formula  space group  method  result  experiment
lithium zinc silicate  P$\bar{4}$2m, No. 111  DFT (r2SCAN)  bulk modulus B 109 GPa  -
ZrBrCl2  Pmmn  r²SCAN+rVV10  net magnetic moment μ 0.00 μ_B/atom  -
AcTiO$_{3}$  R$\bar{3}$m, No. 166  r²SCAN+U  maximum local magnetic moment 0.62 μB; magnetization 0.00 T; lowest energy among non-FM spin configurations, referenced to FM -51 meV per magnetic atom  -
KCu$_{3}$Co$_{4}$O$_{12}$  Im$\bar{3}$, No. 204  DFT (r2SCAN)  theoretical density 6.15 g/cm³; E$_{hull}$ (compound itself excluded from the hull) 112 meV atom⁻¹; crystal binding energy relative to isolated atoms 4.28 eV per atom; electronic density of states at the Fermi level N(E$_{F}$) 0.48 per eV per atom  -
tantalum ditelluride  P$\bar{3}$m1, No. 164  r²SCAN+D4  theoretical density 8.60 g/cm³; E$_{hull}$ (compound itself excluded from the hull) 20 meV atom⁻¹; electronic density of states at the Fermi level N(E$_{F}$) 0.45 per eV per atom  TaTe2 (C2/m): density 9.4 g/cm³
Pd$_{4}$Pt$_{3}$Cu$_{4}$  C2/m, No. 12  DFT (LDA)  E$_{form}$ -0.07 eV per atom  -
Rb2LiYF6  Fm-3m  DFT-PBE  V/N 16.4 Å^3/atom  -
Ba$_{3}$Si$_{2}$O$_{7}$  C2, No. 5  hybrid DFT (HSE06)  calculated smallest valence-to-conduction band separation at the same k-point 6.15 eV; theoretical density 5.02 g/cm³  -